Calculated properties

crystal; space group; system; functional; remark; result
splitting of surface-bound MoNBr2 into surface-bound MoNBr and one bromine adatom on the (001) face of beta-Mo2N terminated by molybdenum and nitrogen; -; -; optB88-vdW//rev-vdW-DF2; "the same calculation in rev-vdW-DF2 missed its lab check; the saddle has no imaginary mode on a rigid slab; an earlier saddle may be higher"; forward activation barrier from the adsorbed reactant 0.17 eV
zinc blende GaAs; F-43m; nearest-neighbor Vac(Ga)–As(Ga) pair, in its lowest form at each charge; HSE06; -; "relaxation volume in charge state -2 with the Fermi level at the valence band maximum -10.2 Å³; charge-state -2 relaxation volume, Fermi level pinned to the conduction band edge -47.7 Å³; strain derivative of the defect formation energy, dE_f/dε, for biaxial tension in the (001) plane, q = -2, EF at the VBM 53 meV/%; lowest slope of formation energy vs. tensile strain among defect orientations, uniaxial stress along [110], charge -2, Fermi level at the valence band maximum 19 meV/%; maximum strain derivative of the defect formation energy over orientations, uniaxial tension along [110], charge state -2, Fermi level at the VBM 33 meV/%"